Calculated properties

crystal & space group & case & theory & result \\
\hline
HfSn3S6Se2 & P3m1 & +3% biaxial strain in the (10-10) plane, other dimensions held & HSE06+D3 & calculated smallest direct gap 1.768 eV; energy relative to the unstrained cell 9.816 meV/atom; mean in-plane stress, positive in tension 2.014 GPa \\
NaScSSe & R3m & on the lattice of NaYSSe & TASK & calculated smallest direct gap 3.008 eV \\